formula	space group	method	remark	result	measured
hexagonal Zr$_6$MnBi$_2$	No. 189	r²SCAN	-	largest atom-resolved magnetic moment 3.02 Bohr magnetons; magnetization 0.00 T; Fermi-level spin polarization magnitude 0.00 %; energy advantage of parallel spin alignment over the best alternative arrangement -15 meV per magnetic atom	-
Ba2CaSe	P4/nmm	r²SCAN	-	largest atom-resolved magnetic moment 0.12 Bohr magnetons; magnetization 0.01 T; Fermi-level spin polarization magnitude 34 %; energy advantage of parallel spin alignment over the best alternative arrangement 152 meV per magnetic atom	-
SrNiIrO6	P312	r²SCAN+U	-	largest atom-resolved magnetic moment 1.05 Bohr magnetons; magnetization 0.00 T; energy advantage of parallel spin alignment over the best alternative arrangement -14 meV per magnetic atom	-
Nb4VTe4	P2/m	r²SCAN	-	largest atom-resolved magnetic moment 1.86 Bohr magnetons; magnetization 0.00 T; Fermi-level spin polarization magnitude 0.00 %; energy advantage of parallel spin alignment over the best alternative arrangement -30 meV per magnetic atom	-
tetragonal CuZnCoFeS$_4$	No. 82	r²SCAN+rVV10	-	largest atom-resolved magnetic moment 3.47 Bohr magnetons; magnetization 0.16 T; energy advantage of parallel spin alignment over the best alternative arrangement -251 meV per magnetic atom	-
tetragonal MnPdPt	No. 139	r²SCAN	-	largest atom-resolved magnetic moment 4.18 Bohr magnetons; magnetization 0.62 T; Fermi-level spin polarization magnitude 15 %; energy advantage of parallel spin alignment over the best alternative arrangement -122 meV per magnetic atom	-
tetragonal LuFeC	No. 131	r²SCAN	-	largest atom-resolved magnetic moment 1.84 Bohr magnetons; magnetization 0.00 T; Fermi-level spin polarization magnitude 0.00 %; energy advantage of parallel spin alignment over the best alternative arrangement -190 meV per magnetic atom	-
triclinic Fe$_{11}$V$_8$O$_{30}$	No. 2	r²SCAN+U	-	largest atom-resolved magnetic moment 4.01 Bohr magnetons; magnetization 0.97 T; energy advantage of parallel spin alignment over the best alternative arrangement -27.2 meV per magnetic atom	-
Ca4TiO5	P1	r²SCAN+U	-	largest atom-resolved magnetic moment 1.25 Bohr magnetons; magnetization 0.02 T	-
cubic Ti$_2$MoCr	No. 216	r²SCAN	-	largest atom-resolved magnetic moment 1.91 Bohr magnetons; magnetization 0.00 T; Fermi-level spin polarization magnitude 0.00 %	-
orthorhombic CsRbRuO$_4$	No. 62	r²SCAN	the magnetic order is undecided	largest atom-resolved magnetic moment 0.80 Bohr magnetons; magnetization 0.16 T; energy advantage of parallel spin alignment over the best alternative arrangement -3.3 meV per magnetic atom	-
orthorhombic Bi$_2$Co$_2$O$_5$	No. 32	r²SCAN+U+rVV10	-	largest atom-resolved magnetic moment 2.48 Bohr magnetons; magnetization 0.00 T; energy advantage of parallel spin alignment over the best alternative arrangement -36 meV per magnetic atom	-
orthorhombic cupric oxide	No. 57	r²SCAN+U	-	largest atom-resolved magnetic moment 0.64 Bohr magnetons; magnetization 0.00 T; energy advantage of parallel spin alignment over the best alternative arrangement -59 meV per magnetic atom	CuO (phase not stated): ordered moment = 0.68 μB (for Cu, very low temperature)
FeAlVO5	C2/c	r²SCAN+U	-	largest atom-resolved magnetic moment 3.96 Bohr magnetons; magnetization 0.50 T; energy advantage of parallel spin alignment over the best alternative arrangement -37 meV per magnetic atom	-
TlFeO(CO3)	P6_3/m, hexagonal	r²SCAN+U	-	largest atom-resolved magnetic moment 3.80 Bohr magnetons; magnetization 0.00 T; energy advantage of parallel spin alignment over the best alternative arrangement -115 meV per magnetic atom	-
tetragonal copper niobate	No. 141	r²SCAN	-	largest atom-resolved magnetic moment 0.63 Bohr magnetons; magnetization 0.00 T; energy advantage of parallel spin alignment over the best alternative arrangement -18.9 meV per magnetic atom	-